When a (100) slab of orthorhombic Ba2Ni2GaP (Cmc21, #36) (non-spin-polarized) is calculated with DFT (r2SCAN), the surface energy is 0.51 J/m2.
When a (211) slab of tetragonal BST 50/50 (P4/mmm, #123) is calculated with DFT (r2SCAN), the surface energy is 1.24 J/m2.
We ran DFT (r2SCAN) on a (100) slab of orthorhombic CsNbBAsO6 (Pna21, #33) and found that its surface energy is 0.28 J/m2.
We ran DFT (r2SCAN) on the (100) surface of Ca3Ga2Te2O12 (I-42d) (remark: may be polar) and found that its surface energy is 1.13 J/m2.
When a (100) slab of orthorhombic NaBaB6Se (C2221, #20) is calculated with DFT (r2SCAN) (remark: may be polar), the surface energy is 0.65 J/m2.
When a (001) slab of tetragonal CsTh2Te3 (P4/mmm, #123) is calculated with DFT (r2SCAN), the surface energy is 0.27 J/m2.
When a (01-1) slab of triclinic Cu2B2O5 (P-1, #2) is calculated with r2SCAN+U+rVV10, the surface energy is 0.43 J/m2.
When a (201) slab of monoclinic Li2HgAl2S5 (C2, #5) is calculated with DFT (r2SCAN), the surface energy is 0.59 J/m2.